First-principles data

Task: estimate the r2SCAN+rVV10 result for antipolar Pbca-Hf₀.₅Zr₀.₅O₂ with 6.25% of the host cations replaced by strontium and 3.12% of the oxygen sites left vacant to compensate (clamped to the polar phase's (111) plane at 0% biaxial strain, in its own lowest orientation, one quasi-random Hf15Zr15Sr2O62 cell).
Answer: effective coordination number of Sr 6.0, mean bond length of strontium atoms 2.465 Å, effective coordination number of Hf 6.6, mean bond length of hafnium atoms 2.126 Å, effective coordination number of Zr 6.5 and mean bond length of zirconium atoms 2.144 Å